When filled beta-cristobalite-type CsN2Ta is calculated with LAK, the volume per atom is 22 Å3/atom.